Calculated properties

Rb2TaNbO6 (Imm2) by HSE06 → calculated E_gap 3.7 eV
AgAsSe (Pnma) by PBEsol → bulk elastic modulus 54 GPa